* SrMnTc2O6 in No. 7: r2SCAN+U net magnetic moment 0.00 μB per atom
* InSiSe3 in No. 148, orbitals: In Se Si: r2SCAN+rVV10 exfoliation energy 16.5 meV/Å², share of In s at the top of a free layer's filled states 0.0 %, share of In p at the top of a free layer's filled states 0.0 %, share of Se s at the top of a free layer's filled states 0.0 %, share of Se p at the top of a free layer's filled states 99 %, share of Si s at the top of a free layer's filled states 0.0 %
* CaCr2O4 in Fd-3m: r2SCAN calculated band gap 2.64 eV
* Yb3Mg3Ga2Ge in P-62m: r2SCAN formation energy -0.52 eV per atom
* Hf2Zr3SnSb3 in Cmcm: r2SCAN+rVV10 calculated band gap 0.00 eV
* Li6PtS2 in No. 71: PBE formation energy -0.96 eV per atom
* Cs2PdO2 in No. 71: r2SCAN+rVV10 density 6.77 g/cm³, energy above competing phases 10 meV/atom, cohesive energy 3.47 eV/atom
* Cs2Zn3S4 in C222: r2SCAN volume 25.6 Å³ per atom